When InCuSb in F-43m is calculated with WC (remark: doubtful), the DOS near EF (about ±0.4 eV) is 0.482 states/eV per atom.
We ran r2SCAN+D3(BJ)-ATM on ordered Mg0.2Zn0.8Sc in P4/mmm and found that its formation energy is -0.4 eV/atom.
We ran SevenNet-0 (machine-learned potential) on the Ni_Cr defect in CrIr7 in Fm-3m (1 out of 4) and found that its ΔE_sub is 1.2 eV.
When the neutral H_i defect in Ga3BAs4 in P3m1 (simulation box of 32 atoms) is calculated with optB88-vdW, the DOS near EF (about ±0.4 eV) is 0.101 states/eV per atom.
When the neutral Ge_Cu defect (site 2 of 2) in La2Cu3Ge in Fmmm (simulation box of 36 atoms) is calculated with r2SCAN+SOC, the DOS near EF (about ±0.4 eV) is 0.594 states/eV per atom.
When the (100) surface plane of Fe8Al2Si in C2/m (5.0 Å thick) is calculated with PBEsol+DMFT, the calculated band gap is 0.0 eV.
When Co4FeNi3 in P-6m2 is calculated with MEAM (force field), the Hill-averaged shear modulus GH is 87.73 GPa, the E_Hill is 231.8 GPa, the elastic stiffness c11 is 326.1 GPa, the elastic stiffness c12 is 154.5 GPa, the elastic stiffness c13 is 152.4 GPa and the elastic stiffness c33 is 372.3 GPa.
When the neutral Va_Sn defect (next to 3 Pd and 6 Pt) in PdPtSn in P31m (simulation box of 27 atoms) is calculated with r²SCAN, the DOS near EF (about ±0.4 eV) is 0.386 states/eV per atom.
We ran GGA-PBEsol on the (001) surface plane of CaPt4Ge2 in P4_2/mnm (7.9 Å thick) and found that its work function is 4.5 eV.
We ran HISS on the (010) surface plane of ordered Mg0.5Zn0.5Se0.75Te0.25 in Cm (8.3 Å thick) and found that its calculated band gap is 3.6 eV.
When BaCuSn in C2/m is calculated with GGA-PBEsol, the mean atomic volume is 28 Å3/atom.
We ran HSE06+D3 on ordered Al0.25In0.5Ga0.25Se0.5S0.5 in Cm (remark: doubtful: it relaxed to a cell whose proportions differ from the given one's by over 8%) and found that its mixing enthalpy with respect to Cm In3GaSe2S2 and Cm Al3GaSe2S2 is -6.840 meV/atom.
When Al13Ge2P10Sb5 in C2 (dopants far apart) is calculated with HISS (remark: doubtful), the calculated largest energy gap near the Fermi level is 0.705 eV.
We ran r2SCAN+rVV10 on Hf3VN in Cmcm and found that its DOS near EF (about ±0.4 eV) is 0.968 states/eV per atom.
We ran GGA-PBEsol on the neutral H_i defect in Sr2Zn3Al4Si in P-4m2 (relative to the pure elements, supercell of 30 atoms) and found that its energy of formation is 0.2 eV.
When ordered HfPtS1.5Se2.5 in Cm is calculated with PET-OMat-S+D3(BJ) (machine-learned potential), the mean atomic volume is 21 Å3/atom.
We ran WC on the neutral Va_Sc defect in Sc6O in P-31m (simulation box of 28 atoms) and found that its DOS near EF (about ±0.4 eV) is 1.478 states/eV per atom.
When the (110) surface plane of La4YGa5 in P4/mmm (5.2 Å thick) is calculated with AM05, the work function is 2.2 eV.
We ran LDA on the neutral Va_Ta defect in TaWCN in P-6m2 (relative to the pure elements, supercell of 32 atoms) (remark: doubtful: it includes the strain energy of another functional's geometry) and found that its energy of formation is 4.6 eV.
When the neutral Va_Ta defect in BaTa2O6 in P4/mmm (simulation box of 36 atoms) is calculated with r²SCAN, the net spin magnetic moment per cell is 4.941 μ_B and the max. atomic spin moment ms is 1.550 μ_B.
When the Pb_Cu defect in Pt7Cu in Fm-3m (1 out of 4) is calculated with OFR2 (remark: doubtful: it includes the strain energy of another functional's geometry), the ΔE_sub is 0.3 eV.
When a neutral Ru vacancy in YRu2GeP in I4mm (25-atom cell, from the pure elements) is calculated with GGA-PBEsol, the energy of formation is 1.8 eV.
When ordered Hg0.2Zn0.8S0.8Se0.2 in Imm2 is calculated with PET-OMat-S (machine-learned potential), the mean atomic volume is 22 Å3/atom.
When a (001) thin film of YAgS2 (ca. 12 Å thick, in the ordered crystal's own setting, outermost S sites occupied by Se) is calculated with HISS, the calculated band gap is 3.1 eV.